Calculated properties

| formula | case | theory | remark | result |
|---|---|---|---|---|
| amorphous hafnium scandium silicon oxynitride (Sc/(Hf+Sc+Si) = 0.33, Si/(Hf+Sc+Si) = 0.11, N/(N+O) = 0.5) | - | r2SCAN+rVV10 | a learned potential made the glass; this method failed its lab check; its conductivities tend to be low | Allen-Feldman thermal conductivity at 100 K 0.374 W/m·K; Allen-Feldman thermal conductivity at 150 K 0.523 W/m·K; Allen-Feldman thermal conductivity at 200 K 0.639 W/m·K; Allen-Feldman thermal conductivity at 250 K 0.724 W/m·K; Allen-Feldman thermal conductivity at 400 K 0.864 W/m·K; Allen-Feldman thermal conductivity at 500 K 0.908 W/m·K |
| amorphous La58Nb42 oxide | - | r2SCAN+rVV10 | a learned potential made the glass | ε<sub>∞</sub> 4.34; static permittivity ε<sub>s</sub> 25.1 |
| a-O-Sn (33.3 at.% Sn, balance O) | W on the Sn site (WSn), site-averaged | HSE | this method missed its lab check; a learned potential made the glass | ε<sub>vert</sub>(+1→+2) − E<sub>VBM</sub> 1.30 eV; E<sub>CBM</sub> − ε<sub>vert</sub>(+1→+2) 0.96 eV |
| a-Te<sub>0.64</sub>Ge<sub>0.24</sub>Ga<sub>0.12</sub> | - | r2SCAN+rVV10 | a learned potential made the glass | mass density 5.392 g/cm³; E 23.627 GPa; mean coordination number 2.870; average bond length d<sub>avg</sub> 2.683 angstrom; formation energy per atom (E<sub>form</sub>) -0.049 eV per atom |
| amorphous aluminum hafnium magnesium oxynitride (Hf/(Al+Hf+Mg) = 0.34, Mg/(Al+Hf+Mg) = 0.11, N/(N+O) = 0.05) | - | r2SCAN with HSE06's shift | a learned potential made the glass | calculated Tauc band gap 5.282 eV; n at 633 nm 1.881 |
| a-O-La (40 at.% La, balance O) | Fe on the La site (FeLa), site average, Fermi energy at the valence-band edge, relative to body-centred cubic iron and double-hcp lanthanum | r²SCAN | the same calculation in HSE06 failed its lab check; a learned potential made the glass | formation energy of the +1 charge state 3.89 eV; formation energy of the 0 charge state 4.69 eV; formation energy of the -1 charge state 7.07 eV; formation energy of the -2 charge state 10.23 eV |
| amorphous Al80Si20 oxynitride with 50% N | - | r2SCAN+rVV10 | a learned potential made the glass; this method failed its lab check; its conductivities tend to be low | Allen-Feldman thermal conductivity at 100 K 0.542 W/m·K; Allen-Feldman thermal conductivity at 150 K 0.874 W/m·K; Allen-Feldman thermal conductivity at 200 K 1.13 W/m·K; Allen-Feldman thermal conductivity at 250 K 1.31 W/m·K; Allen-Feldman thermal conductivity at 400 K 1.63 W/m·K; Allen-Feldman thermal conductivity at 500 K 1.73 W/m·K |
| amorphous Sn52Ge28W20 oxide | - | r2SCAN+rVV10 | a learned potential made the glass | Born effective charge averaged over Ge atoms 3.58 e; Born effective charge averaged over O atoms -1.96 e; Born effective charge averaged over Sn atoms 4.15 e; Born effective charge averaged over W atoms 5.52 e |
| a-Te<sub>0.6</sub>As<sub>0.35</sub>Se<sub>0.05</sub> | - | r2SCAN+rVV10 | a learned potential made the glass; its conductivities tend to be high | k<sub>min</sub>(300 K) in the Cahill-Pohl model 0.24 W/m·K; Cahill-Pohl minimum thermal conductivity at high temperature 0.24 W/m·K; longitudinal acoustic velocity 2.17 km/s; shear wave velocity 1.16 km/s |
| a-Se<sub>0.71</sub>As<sub>0.29</sub> | - | r2SCAN+rVV10 | a learned potential made the glass | ε<sub>∞</sub> 8.05; static permittivity ε<sub>s</sub> 11.5 |
| amorphous hafnium silicon aluminum oxynitride (Si/(Hf+Si+Al) = 0.29, Al/(Hf+Si+Al) = 0.11, N/(N+O) = 0.38) | - | r2SCAN+rVV10 | a learned potential made the glass | mass density 7.343 g/cm³; E 154.130 GPa; mean coordination of the cations 5.226; average bond length d<sub>avg</sub> 2.002 angstrom; formation energy per atom (E<sub>form</sub>) -2.643 eV per atom |
| a-SnInGaO<sub>x</sub> (Sn:In:Ga = 63:24:13) | - | r2SCAN+rVV10 | a learned potential made the glass | mass density 6.45 g/cm³ |